{"formula": "TlAcTe2", "sg": "I4_1/amd", "xc": "HSE06", "calculated band-gap energy [eV]": 1.62}